{"formula": "β-Si3N4", "sg": "P6_3/m", "case": "nearest-neighbor H_i–V_N pair, N site, CN = 3 (Si), d_avg = 1.73 Å, M = 0 μB (q = +2), 1 μB (q = +1)", "xc": "DD-r2SCAN", "remark": "one charge is never the lowest (negative U); such values missed their lab check", "vertical emission energy for recombination of a conduction band electron with the defect in charge state +2 [eV]": 2.93, "optical ionization energy (vertical) for electron detrapping from charge +1 [eV]": 5.75, "vertical photoluminescence energy for hole capture at charge +1 [eV]": 1.20, "vertical valence-band-to-defect transition energy, initial charge +2 [eV]": 4.02}
{"formula": "N dangling bond (backed by three Ga) near the interface of HfO2 on GaN(0001)", "case": "1.1 Å into the GaN from interface 2, the N face, (000-1), of GaN against HfO2, total charge 0, reaction: N-H + H′2 → N-H′ + HH′", "xc": "HISS", "remark": "one path at one site in one model; not checked against measurements", "reaction energy, ΔE [eV]": -1.03}
{"formula": "near-interfacial Cu_i defect in an a-Al2O3/a-InGaZn4O7 stack", "case": "site in a-Al2O3 at 1.8 Å from interface no. 1, coordinated by 4 O in the +3 state and by 4 O in the +1 state", "xc": "HSE06", "remark": "one site in one model; this method missed its lab check", "isotropic hyperfine coupling constant A_iso of the 63Cu nucleus with the most spin density, charge state +2 [MHz]": -422.8}
{"formula": "β-Ga2O3", "case": "nearest-neighbor V_Ga–S_O pair, Ga site: 4-fold O coordination, mean distance 1.84 Å, O site: 3-fold Ga coordination, mean distance 1.91 Å, net moment 1 μB (q = -2) and 0 μB (q = -3)", "xc": "HSE06", "remark": "one charge is never the lowest (negative U); the host also self-traps holes; such energies were too low in their lab check", "vertical photoluminescence energy for hole capture at charge -3 [eV]": 1.96, "vertical valence-band-to-defect transition energy, initial charge -2 [eV]": 3.96}
{"formula": "gas-phase dissociative electron attachment e⁻ + ZnCl2(NCMe) → ZnCl2⁻ + MeCN", "case": "NCMe: acetonitrile", "xc": "CCSD(T)//ωB97X-D3(BJ)", "remark": "not checked against measurements", "thermodynamic energy threshold E_thr at 0 K [eV]": -0.36}
{"formula": "N on C's site with added H near the interface of nitrided SiO2 on the polar faces of 4H-SiC", "case": "3.8 Å into the 4H-SiC from interface 1 (4H-SiC Si face (0001), SiO2 nitrided)", "xc": "r2SCAN", "remark": "one site in one model; shallow levels aren't counted; its depth differs with its charge", "lowest-formation-energy charge state with the Fermi level at the valence band edge of 4H-SiC [e]": 2, "equilibrium defect charge with E_F aligned to the bottom of the conduction band of 4H-SiC [e]": 0.00}
{"formula": "Si dangling bond, Si_3 backbonds, near the SiO2/Si0.75Ge0.25(001) interface with Si0.75Ge0.25 pseudomorphic to Si", "case": "0.8 Å into the Si0.75Ge0.25 from interface 2, total charge 0, reaction: Si-F → bare Si + F in a nearby bond", "xc": "HISS", "remark": "one path at one site in one model; the bonds that change differ from those named; not checked against measurements", "forward barrier height [eV]": 2.80}
{"formula": "NbC", "sg": "Fm-3m", "case": "Sb migration by the vacancy mechanism, on Nb's site, paired with a vacancy of Nb", "xc": "r2SCAN", "remark": "this method missed its lab check", "E_a for diffusion at constant c_v [eV]": 4.64}
{"formula": "CHC(O)CCHCO* → CHCC(CH)O* + CO* on Ir(100)", "xc": "harmonic transition-state theory on r2SCAN+rVV10//rev-vdW-DF2", "remark": "the same calculation in rev-vdW-DF2 missed its lab check on barriers", "log10 of the forward rate coefficient in s⁻¹ at 200 °C": 10.9, "log10 of the forward rate coefficient in s⁻¹ at 300 °C": 11.3, "log10 of the forward rate coefficient in s⁻¹ at 400 °C": 11.5, "common logarithm of the rate constant of the back reaction in s⁻¹ per site, at 300 °C and unit coverages": 1.5}
{"formula": "gas-phase dissociation InMe3(OMe2) → InMe2(OMe2) + CH3", "xc": "CCSD(T)//ωB97X-D3(BJ)", "remark": "not checked against measurements", "bond dissociation energy at 0 K [eV]": 2.84}
{"formula": "surface step CH3C(CH2)O* + O* → CH3C(CH)O* + OH* on the (110) face of tungsten", "xc": "optB88-vdW//rev-vdW-DF2", "remark": "not checked against measurements", "energy change of the surface reaction, each species adsorbed on its own [eV]": 0.78}
{"formula": "wz-CdSe (P6_3mc) with I substituting on 6.25% of the Se sites, 1.1×10²¹ cm⁻³", "case": "ordered neutral dopants, r2SCAN+rVV10 lattice parameters of the pristine host, spin-orbit coupling neglected", "xc": "HSE06 on r2SCAN geometries", "remark": "not checked against measurements", "electron–dopant coupling strength (RMS matrix element × cell volume, Δk = 0.45 Å⁻¹, 0.98 eV from the CB edge) [eV Å³]": 16}